First-principles data

At the r²SCAN+rVV10 on rescaled rev-vdW-DF2 geometries level, interstitial O in the subsurface of Si-terminated CoSi2(111) (adsorbate density 4.0 O nm⁻² (2/cell), lowest-energy position of the weakest-bound atom for depths from 2.58 to 5.16 Å, remaining adsorbates on the surface) (remark: the same calculation in rev-vdW-DF2 missed its lab check on pure metals; the thin clean slab is slightly more stable with its upper planes slid; a whole plane shifted sideways, so it may depend on the slab's size) shows an energy relative to adsorbed O of 1.56 eV.